First-principles data

NaAlO2 (space group Pna21), (100) surface | HSE06, as a correction to r²SCAN (remark: about 0.5 eV less on a face of like energy) | electron affinity χ calculated with HSE06: 1.47 eV | IP (HSE06, most stable facet): 7.15 eV
alpha-LaB$_{3}$O$_{6}$(10$\bar{1}$) surface | HSE06, as a correction to r²SCAN | electron affinity χ calculated with HSE06: 0.38 eV | HSE06 ionisation potential (IP): 7.72 eV